First-principles data

PBEsol+DMFT predicts that RhNiZn2 (space group I4/mmm) has a largest local d moment surviving at long times in the paramagnet of 0.080 μB, a maximum instantaneous local moment of a d shell of 1.014 μB and a quasiparticle mass renormalisation of 1.338.
PBEsol+DMFT predicts that ZrTiSi2 (space group Amm2) has a largest local d moment surviving at long times in the paramagnet of 0.047 μB, a maximum instantaneous local moment of a d shell of 1.628 μB and a quasiparticle mass renormalisation of 1.096.
PBEsol+DMFT gives HRhS$_2$ (space group Pmn2$_1$) a largest local d moment surviving at long times in the paramagnet of 0.000 μB and a maximum instantaneous local moment of a d shell of 1.172 μB.
PBEsol+DMFT predicts that Ti$_2$PdAl$_3$ (space group R$\bar{3}$m) (same cell size and shape as Zr$_2$PdAl$_3$) has a largest local d moment surviving at long times in the paramagnet of 0.590 μB, a maximum instantaneous local moment of a d shell of 1.734 μB and a quasiparticle mass renormalisation of 1.469.
PBEsol+DMFT gives Hf2TiMnAl3 (space group P6mm) a largest local d moment surviving at long times in the paramagnet of 2.037 μB and a maximum instantaneous local moment of a d shell of 2.774 μB.
PBEsol+DMFT gives YVOSe2 (space group C2/m) a largest local d moment surviving at long times in the paramagnet of 2.200 μB and a maximum instantaneous local moment of a d shell of 2.494 μB.
PBEsol+DMFT gives VNi5 (space group Cmmm) a largest local d moment surviving at long times in the paramagnet of 0.192 μB, a maximum instantaneous local moment of a d shell of 1.892 μB and a quasiparticle mass renormalisation of 1.534.
PBEsol+DMFT predicts that ScIrFeGa (space group F$\bar{4}$3m) has a largest local d moment surviving at long times in the paramagnet of 1.302 μB, a maximum instantaneous local moment of a d shell of 2.061 μB and a quasiparticle mass renormalisation of 2.141.
PBEsol+DMFT predicts that TiPtHg (space group P4/nmm) has a largest local d moment surviving at long times in the paramagnet of 0.231 μB, a maximum instantaneous local moment of a d shell of 1.626 μB and a quasiparticle mass renormalisation of 1.190.
PBEsol+DMFT predicts that D03 Fe$_3$Al (biaxial ε$_∥$ = +3.6%, (111) plane) has a largest local d moment surviving at long times in the paramagnet of 2.356 μB and a maximum instantaneous local moment of a d shell of 2.640 μB.
PBEsol+DMFT predicts that ScNi$_2$P$_2$ (space group P$\bar{3}$m1) has a largest local d moment surviving at long times in the paramagnet of 0.085 μB, a maximum instantaneous local moment of a d shell of 1.017 μB and a quasiparticle mass renormalisation of 1.190.
PBEsol+DMFT predicts that Na$_2$MnSnS$_4$ (space group I$\bar{4}$) (biaxial ε$_∥$ = +3%, (001) plane) has a largest local d moment surviving at long times in the paramagnet of 4.773 μB and a maximum instantaneous local moment of a d shell of 4.798 μB.